DFT results

1. SnSTe [P3m1], 2D form, 2L: r²SCAN+rVV10 work function 5.71 eV